short-circuited V(111)/wurtzite AlN(0001)/V(111) capacitor, 8 cation planes thick, bcc V strained to fit the film, abrupt single-domain model, at the interface that the polarization points away from | r²SCAN+rVV10 (remark: not checked against measurements; an electrode reconstructed) | areal density of N(film)–V(electrode) contacts: 12.0 per nm² | shortest N(film)–V(electrode) distance: 1.84 Å | mean interfacial bond length between film N and electrode V: 1.99 Å | areal density of Al(film)–V(electrode) contacts: 20.6 per nm² | shortest Al(film)–V(electrode) distance: 2.83 Å | mean interfacial bond length between film Al and electrode V: 2.91 Å